Simulation summary

compound & symmetry & method & electron band mass [m_e] \\
\hline
TiEuF$_{6}$ & Fm$\bar{3}$m & r²SCAN & 2.90 \\
AlGaHgSe$_{2}$S$_{2}$ & C2 & r2SCAN+rVV10 & 0.21 \\
U$_{2}$H$_{2}$I$_{3}$Br & P3m1 & r2SCAN+rVV10 & 1.20 \\
C7H5Cl2O2Re & P21/m & r2SCAN+rVV10 & 2.00 \\
BaEu2Ti2O7 & I4/mmm & r²SCAN & 2.50 \\
InTl$_{2}$NaF$_{6}$ & Fm$\bar{3}$m & r²SCAN & 0.56 \\
Zr$_{2}$Li$_{6}$O$_{7}$ & C2/c & r²SCAN & 1.00 \\
BaCa2Y6O12 & P-6 & r²SCAN & 0.75 \\
Tl$_{2}$RbSF & P2$_{1}$/m & r2SCAN+rVV10 & 0.53 \\
Sr3TbRhO6 & R-3c & r²SCAN & 4.80 \\
TiGe$_{2}$O$_{6}$ & C2/c & r²SCAN & 3.20 \\
Ba$_{3}$SiS$_{5}$ & I4/mcm & r2SCAN+rVV10 & 1.20 \\
HfMn$_{2}$Ba$_{3}$O$_{9}$ & P6$_{3}$/mmc & r2SCAN+U & 38.00 \\
PbGd$_{2}$At$_{2}$ & P$\bar{3}$m1 & r2SCAN+rVV10 & 0.37 \\
UAcCe$_{2}$S$_{8}$ & Pmmm & r²SCAN & 14.00 \\
ZrNCl & R-3m & r2SCAN+rVV10 & 0.81 \\